First-principles data

trigonal intermetallic BaMgZn2Al2 (space group P-3m1, no. 164); r2SCAN; computed electronic band gap: 0.0 eV
Ga2PSb (space group R3m), +1.2% biaxial strain in the (0001) plane; r2SCAN; lowest optical-branch frequency at the BZ center (negative for an imaginary mode): 42.29 cm-1